Simulation summary

Within GGA-PBE, YGaAl₂O₆ [R3, no. 146] is found to have a density of 4.956 g/cm³, a mean distance to the nearest neighbour of 1.950 Å, a lattice constant a of 5.152 Å, a lattice constant c of 13.49 Å, a mean distance from Ga to its 6 nearest neighbours of 2.026 Å and a mean distance from Y to its 6 nearest neighbours of 2.297 Å. InGa₂AlPN₃ [Pm, no. 6] was studied in GGA-PBEsol, where its density equals 5.219 g/cm³, its mean distance to the nearest neighbour equals 2.034 Å, its lattice constant a equals 5.632 Å, its lattice constant b equals 3.337 Å, its lattice constant c equals 6.001 Å and its β of the conventional cell equals 92.12 °. Within GGA-PBE, Fe₂Co₃PtNi₂ [R3m, no. 160] is found to have a density of 10.45 g/cm³, a mean distance to the nearest neighbour of 2.499 Å, a lattice constant a of 2.579 Å, a lattice constant c of 49.77 Å, a mean distance from Co to its 12 nearest neighbours of 2.551 Å and a mean distance from Pt to its 12 nearest neighbours of 2.640 Å. Sn₄S₅TeSe₂ [Cm, no. 8] was studied in GGA-PBEsol, where its density equals 5.076 g/cm³, its mean distance to the nearest neighbour equals 2.628 Å, its lattice constant a equals 12.75 Å, its lattice constant b equals 7.685 Å, its lattice constant c equals 7.404 Å and its β of the conventional cell equals 123.9 °. HfSnO₄ [P2₁/c, no. 14] was studied in GGA-PBEsol, where its density equals 8.087 g/cm³, its mean distance to the nearest neighbour equals 2.065 Å, its lattice constant a equals 5.786 Å, its lattice constant b equals 4.799 Å, its lattice constant c equals 5.768 Å and its β of the conventional cell equals 112.2 °. LuGaO₃ [R3c, no. 161] was studied in GGA-PBEsol, where its density equals 8.759 g/cm³, its mean distance to the nearest neighbour equals 1.982 Å, its lattice constant a equals 5.307 Å, its lattice constant c equals 13.65 Å and its mean distance from Ga to its 6 nearest neighbours equals 2.014 Å. When LuGaO3 (phase not stated) is measured, the density is 8.8 g/cm³. GaAlP₂ [Pmc2₁, no. 26] was studied in GGA-PBEsol, where its density equals 3.247 g/cm³, its mean distance to the nearest neighbour equals 2.357 Å, its lattice constant a equals 3.851 Å, its lattice constant b equals 6.657 Å, its lattice constant c equals 6.331 Å and its mean distance from P to its 4 nearest neighbours equals 2.362 Å. Within GGA-PBE, Hg₄Zn₄Se₃STe₄ [Pm, no. 6] is found to have a density of 6.480 g/cm³, a mean distance to the nearest neighbour of 2.612 Å, a lattice constant a of 7.527 Å, a lattice constant b of 4.353 Å, a lattice constant c of 14.64 Å and a β of the conventional cell of 99.94 °. HfZrTi2O8 [Pm] was studied in GGA-PBEsol, where its density equals 3.718 g/cm³, its mean distance to the nearest neighbour equals 1.893 Å, its lattice constant a equals 6.130 Å, its lattice constant b equals 3.851 Å, its lattice constant c equals 9.336 Å and its β of the conventional cell equals 90.03 °. Nb₆CN₂ [P312, no. 149] was studied in GGA-PBEsol, where its density equals 8.302 g/cm³, its mean distance to the nearest neighbour equals 2.149 Å, its lattice constant a equals 5.294 Å, its lattice constant c equals 4.923 Å, its mean distance from N to its 6 nearest neighbours equals 2.150 Å and its mean distance from C to its 6 nearest neighbours equals 2.160 Å. ScAlIn2O6 [R3] was studied in GGA-PBEsol, where its density equals 5.897 g/cm³, its mean distance to the nearest neighbour equals 1.983 Å, its lattice constant a equals 5.270 Å, its lattice constant c equals 13.96 Å, its mean distance from Sc to its 6 nearest neighbours equals 2.114 Å and its mean distance from Al to its 6 nearest neighbours equals 1.942 Å. Li₄Ga₄SiGe₃ [P4̄3m, no. 215] was studied in GGA-PBEsol, where its density equals 4.373 g/cm³, its mean distance to the nearest neighbour equals 2.566 Å, its lattice constant a equals 5.942 Å, its mean distance from Si to its 4 nearest neighbours equals 2.552 Å and its mean distance from Ge to its 4 nearest neighbours equals 2.580 Å. berlinite (AlPO₄) [P3₁21, no. 152] was studied in GGA-PBEsol, where its density equals 2.568 g/cm³, its mean distance to the nearest neighbour equals 1.572 Å, its lattice constant a equals 4.978 Å, its lattice constant c equals 11.02 Å and its mean distance from P to its 4 nearest neighbours equals 1.537 Å. As measured, it has a density of 2.566 g/cm³ (trigonal, 293 K) and a = 4.943, c = 10.948 Å (berlinite). ScIn₂Al₃Mg₃O₁₂ [Cm, no. 8] was studied in r²SCAN, where its density equals 4.449 g/cm³, its mean distance to the nearest neighbour equals 1.934 Å, its lattice constant a equals 5.662 Å, its lattice constant b equals 9.806 Å, its lattice constant c equals 8.553 Å and its β of the conventional cell equals 102.7 °. Hg₃ZnCdSeTe₄ [Cm, no. 8] was studied in r²SCAN, where its density equals 6.949 g/cm³, its mean distance to the nearest neighbour equals 2.703 Å, its lattice constant a equals 23.47 Å, its lattice constant b equals 4.524 Å, its lattice constant c equals 6.401 Å and its β of the conventional cell equals 105.7 °. AlGaNAs [Pmm2] was studied in GGA-PBEsol, where its density equals 4.807 g/cm³, its mean distance to the nearest neighbour equals 2.093 Å, its mean distance from Ga to its 2 nearest neighbours equals 2.082 Å and its mean distance from Al to its 2 nearest neighbours equals 1.963 Å. Al₄AsP₃ [Pm3̄m, no. 221] was studied in GGA-PBEsol, where its density equals 3.472 g/cm³, its mean distance to the nearest neighbour equals 2.545 Å, its lattice constant a equals 5.090 Å, its mean distance from As to its 6 nearest neighbours equals 2.545 Å and its mean distance from P to its 6 nearest neighbours equals 2.545 Å. Mg3ZnCd2O6 [Pm] was studied in r²SCAN, where its density equals 4.799 g/cm³, its mean distance to the nearest neighbour equals 2.003 Å, its lattice constant a equals 5.805 Å, its lattice constant b equals 3.324 Å, its lattice constant c equals 8.233 Å and its β of the conventional cell equals 90.31 °. Within GGA-PBEsol, Zn₄TiSiO₈ [F4̄3m, no. 216] is found to have a density of 5.424 g/cm³, a mean distance to the nearest neighbour of 1.839 Å, a lattice constant a of 8.292 Å and a mean distance from Zn to its 6 nearest neighbours of 2.099 Å. Within GGA-PBEsol, SiGe3O8 [C2] is found to have a density of 3.541 g/cm³, a mean distance to the nearest neighbour of 1.714 Å, a lattice constant a of 7.036 Å, a lattice constant b of 7.029 Å, a lattice constant c of 7.093 Å and a β of the conventional cell of 90.03 °. In4GaSb3As2 [Cm] was studied in GGA-PBEsol, where its density equals 5.680 g/cm³, its mean distance to the nearest neighbour equals 2.627 Å, its lattice constant a equals 22.92 Å, its lattice constant b equals 4.432 Å, its lattice constant c equals 6.242 Å and its β of the conventional cell equals 105.6 °. ZrSi₂N₄ [Pm, no. 6] was studied in GGA-PBEsol, where its density equals 3.981 g/cm³, its mean distance to the nearest neighbour equals 1.791 Å, its lattice constant a equals 7.755 Å, its lattice constant b equals 3.064 Å, its lattice constant c equals 7.810 Å and its β of the conventional cell equals 113.9 °. GeHfSn₄N₈ [Pm, no. 6] was studied in GGA-PBE, where its density equals 6.064 g/cm³, its mean distance to the nearest neighbour equals 1.997 Å, its lattice constant a equals 8.620 Å, its lattice constant b equals 3.422 Å, its lattice constant c equals 8.822 Å and its β of the conventional cell equals 118.1 °. Within GGA-PBE, NaAgP₄Bi₂Se₁₂ [P1, no. 1] is found to have a density of 4.776 g/cm³, a mean distance to the nearest neighbour of 2.341 Å, a lattice constant a of 7.100 Å, a lattice constant b of 7.713 Å, a lattice constant c of 10.30 Å and a mean distance from Na to its 6 nearest neighbours of 3.250 Å.